Crystal	Space group	Case	Functional	Result
MgZnO2	P3m1	-	PBE	cell volume per atom 12.3 A^3/atom
(111)-oriented Cs2GeCl6 surface	No. 225	17.7-Å-thick slab	PBEsol	ionization potential (IP) 6.54 eV